DFT results

SiC in P63mc, V substituting for Si at the 90° Si-core basal Shockley partial, 4H polytype, Burgers vector 1/3⟨1-100⟩, line along ⟨11-20⟩, glide plane (0001), core structure: glide set, with the single-period reconstruction, one defect per 12.3 Å of line by r2SCAN → nearest-neighbour distance of V in the bulk, charge state 0 1.96 Å, Löwdin atomic charge on V in the bulk (q = 0) 1.13 e, Hirshfeld μ(V), bulk site, charge state 0 0.92 Bohr magnetons, relaxation volume in the bulk, charge state 0 3.9 Å^3